{"compound": "CH3F* → CH3* + F* on the Al-terminated NiAl(100) surface", "method": "harmonic transition-state theory on rev-vdW-DF2", "remark": "this method missed its lab check on barriers; a structure isn't fully relaxed; the program warned about an electronic state", "log10 of the forward rate constant in s⁻¹ (200 °C)": 11.2, "log10 of the forward rate constant in s⁻¹ (300 °C)": 11.6, "log10 of the forward rate constant in s⁻¹ (400 °C)": 11.9, "log10 of the backward rate constant in s⁻¹ (300 °C, per site at unit coverages)": -16.3, "log10 of the reaction probability per collision from the gas (300 °C)": -0.4}
{"compound": "abstraction IrH(PF3)4(g) + Cl(g) → Ir(PF3)4(g) + HCl(g)", "method": "transition-state theory with Eckart tunneling on ωB97M-V//ωB97X-D3(BJ)", "remark": "not checked against measurements; in ωB97M-V at 300 °C it's limited by collisions, so only an upper bound; overstated, as the saddle lies below the reactants; strong spin-orbit coupling is left out", "log10 of the reaction probability per collision (100 °C, high-pressure limit)": 0.0, "log10 of the reaction probability per collision (200 °C, high-pressure limit)": -0.1, "log10 of the reaction probability per collision (300 °C, high-pressure limit)": -0.2, "log10 of the reaction probability per collision (400 °C, high-pressure limit)": -0.4}